Simulation summary

compound & space group & system & experimental value & method & remark & result \\
\hline
TiSn$_{2}$S$_{3}$Se$_{3}$ & - & two-dimensional structure, uniaxially strained by +1% along a shortest lattice vector & - & r²SCAN & doubtful & CBM depth below vacuum 6.03 eV \\
Fe$_{4}$GaAlB$_{4}$ & Cmmm, No. 65 & - & - & MACE-MPA-0 (machine-learned potential) & - & lowest q = 0 optical phonon frequency ν$_{opt}$ (minus sign if imaginary) 142.0 cm^-1 \\
NiCuAl$_{3}$ & P3m1, No. 156 & - & - & revPBE & - & average DOS within approximately ±0.2 eV of the Fermi level 0.199 states/eV per atom \\
MoRuSe$_{2}$Te$_{2}$ & P2/m, No. 10 & under 4 GPa & - & PET-OMat-S (machine-learned potential) & - & volume per atom 20.9 Å³ per atom \\
Li$_{2}$Cd$_{2}$NP & R3m, No. 160 & - & - & SevenNet-0 (machine-learned potential) & - & G$_{Hill}$ 11.18 GPa; isotropic Young's modulus in the Voigt–Reuss–Hill (VRH) scheme 31.67 GPa; elastic stiffness constant C$_{11}$ 76.04 GPa; elastic stiffness constant C$_{12}$ 66.72 GPa; elastic stiffness constant C$_{13}$ 45.48 GPa; elastic stiffness constant C$_{33}$ 104.0 GPa \\
hcp Cu & - & +2.4% equibiaxial strain in (11$\bar{2}$0) & - & PET-OMat-S (machine-learned potential) & - & E$_{strain}$ 9.231 meV per atom; mean biaxial stress (tension positive) 5.231 GPa \\
NbMoN$_{2}$ & P$\bar{3}$m1, No. 164 & (0001)-plane biaxial strain: +2%, cell clamped out of plane & - & r²SCAN & - & ⟨d$_{NN}$⟩ 2.221 Å; minimum distance from N to its nearest neighbors 2.213 Å; maximum first-shell N–neighbour separation r$_{max}$ 2.243 Å \\
w-BN & P63mc & +1% uniaxial strain along [11-20] & unstrained BN (hexagonal, P63/mmc): band gap = 5.97 eV (bulk) & GW (G0W0 from PBE) & - & theoretical bandgap energy 6.79 eV \\